| Formula | Space group | Case | Theory | Remark | Result |
|---|---|---|---|---|---|
| Ta | Im-3m | under a constant hydrostatic pressure of 8 GPa, in tension along [111], other stresses relaxed, stress and strain counted from the hydrostatic state | r²SCAN | past the first instability in r2SCAN | min. phonon freq. (22.5% tensile strain, small-supercell q-points, excl. Γ acoustic modes, imaginary if < 0) -1.07 THz; min. phonon freq. (25% tensile strain, small-supercell q-points, excl. Γ acoustic modes, imaginary if < 0) -1.45 THz; min. phonon freq. (27.5% tensile strain, small-supercell q-points, excl. Γ acoustic modes, imaginary if < 0) -1.62 THz; min. phonon freq. (32.5% tensile strain, small-supercell q-points, excl. Γ acoustic modes, imaginary if < 0) -1.75 THz |
| Ru | P6_3/mmc | stretched along [10-11], otherwise unconstrained | r²SCAN | - | min. phonon freq. (8.8% tensile strain, small-supercell q-points, excl. Γ acoustic modes, imaginary if < 0) 2.05 THz |